{"formula": "Li2BaS2 (lithium barium sulfide)", "sg": "I4/mmm", "xc": "r2SCAN", "density [g/cm³]": 3.52, "energy above competing phases [meV/atom]": 26, "cohesive energy [eV/atom]": 4.07}
{"formula": "BaGe2", "sg": "Pnma", "experimental value": "density 5.14 g/cm³ (orthorhombic BaSi2 type)", "xc": "PBEsol", "density [g/cm³]": 5.42, "energy above competing phases [meV/atom]": 12}
{"formula": "Mo5Ga", "sg": "P-3m1", "xc": "r2SCAN", "density [g/cm³]": 9.87, "energy above competing phases [meV/atom]": 128, "cohesive energy [eV/atom]": 5.15, "states at Fermi level [per eV per atom]": 0.59}
{"formula": "ordered K0.5Na0.5Ta0.5Nb0.5O3", "sg": "P4_2mc", "xc": "r2SCAN", "density [g/cm³]": 5.69, "energy above competing phases [meV/atom]": 18, "cohesive energy [eV/atom]": 6.16}
{"formula": "PbNiO2 (lead nickel oxide)", "sg": "Imma", "xc": "r2SCAN", "density [g/cm³]": 9.31, "energy above competing phases [meV/atom]": 119, "cohesive energy [eV/atom]": 4.38}
{"formula": "Ba7AgAl17Se32", "sg": "P1", "xc": "r2SCAN", "density [g/cm³]": 4.07, "energy above competing phases [meV/atom]": 30, "cohesive energy [eV/atom]": 4.20}
{"formula": "La2MgIrO6", "sg": "P21/c", "xc": "r2SCAN", "density [g/cm³]": 7.88, "energy above competing phases [meV/atom]": -17, "cohesive energy [eV/atom]": 6.15}
{"formula": "SrB4N5H", "sg": "P21/c", "xc": "r2SCAN", "density [g/cm³]": 2.62, "energy above competing phases [meV/atom]": 37, "cohesive energy [eV/atom]": 6.01}
{"formula": "Hf2VCo3", "sg": "R-3m", "xc": "r2SCAN", "density [g/cm³]": 11.72, "energy above competing phases [meV/atom]": 65, "cohesive energy [eV/atom]": 5.52, "states at Fermi level [per eV per atom]": 0.85}
{"formula": "ordered HgSn0.5Si0.5P2", "sg": "I-4", "xc": "r2SCAN", "density [g/cm³]": 6.00, "energy above competing phases [meV/atom]": 16, "cohesive energy [eV/atom]": 2.86}
{"formula": "W2O7", "sg": "I-4", "xc": "r2SCAN", "density [g/cm³]": 5.89, "energy above competing phases [meV/atom]": 19, "cohesive energy [eV/atom]": 6.02}
{"formula": "MgCdSiS4", "sg": "I-4", "xc": "r2SCAN+rVV10", "density [g/cm³]": 2.94, "cohesive energy [eV/atom]": 3.92}
{"formula": "GdSnTaO6", "sg": "Pna21", "xc": "r2SCAN", "density [g/cm³]": 8.11, "cohesive energy [eV/atom]": 6.53}
{"formula": "Ag3PTe4", "sg": "Pmn2_1", "xc": "r2SCAN+rVV10", "density [g/cm³]": 6.05, "energy above competing phases [meV/atom]": 83, "cohesive energy [eV/atom]": 2.85}
{"formula": "TiNi3", "sg": "P63/mmc", "xc": "r2SCAN", "density [g/cm³]": 8.17, "energy above competing phases [meV/atom]": 6, "cohesive energy [eV/atom]": 5.12, "states at Fermi level [per eV per atom]": 0.21}
{"formula": "wurtsalt ZnZrN2", "xc": "r2SCAN", "density [g/cm³]": 6.24, "energy above competing phases [meV/atom]": -57, "cohesive energy [eV/atom]": 5.31}